Calculations on hexagonal antiperovskite Ba$_3$NSb [P6$_3$/mmc] with r2SCAN (remark: doubtful) yield a mean electronic relative permittivity of 8.892 and a long-wavelength refractive index (mean over directions) of 2.982.